Calculated properties

Calculations on Cu2C4N2H4IBr in P1 with PBEsol+D3 yield an energy of mixing from CuC2NH2Br and CuC2NH2I in the P-1 structure of 3.977 meV/atom.